With r2SCAN+DMFT at 600 K with no U on the anions, paramagnetic, we obtain for Sc8Hf3TaN12 (C2/m) (double counting: following, bands: r2scan, kelvin: 600, wavelength: 633) an energy of the lowest plasmon by DMFT, for the best-conducting or the mean polarisation of 2.30 eV. With r2SCAN+DMFT at 600 K with no U on the anions, paramagnetic, we obtain for spinel LiTi2O4 (double counting: following, bands: r2scan, kelvin: 600, wavelength: 633) an energy of the lowest plasmon by DMFT, for the best-conducting or the mean polarisation of 1.46 eV. Calculations on Hf2TiN3 (#139) with r2SCAN+DMFT at 600 K with no U on the anions, paramagnetic yield an energy of the lowest plasmon by DMFT, for the best-conducting or the mean polarisation of 3.27 eV. With r2SCAN+DMFT at 600 K with no U on the anions, paramagnetic, we obtain for Sr3Ni2(CN2)N2 (#115) (double counting: following, bands: r2scan, kelvin: 600, wavelength: 5000) an energy of the lowest plasmon by DMFT, for the best-conducting or the mean polarisation of 1.62 eV. With r2SCAN+DMFT at 600 K with no U on the anions, paramagnetic, we obtain for TiNbO4 (#109) (double counting: following, bands: r2scan, kelvin: 600, wavelength: 5000) an energy of the lowest plasmon by DMFT, for the best-conducting or the mean polarisation of 1.71 eV. Calculations on Ba3LaTi4O12 (#155) with r2SCAN+DMFT at 600 K with no U on the anions, paramagnetic yield an energy of the lowest plasmon by DMFT, for the best-conducting or the mean polarisation of 1.02 eV.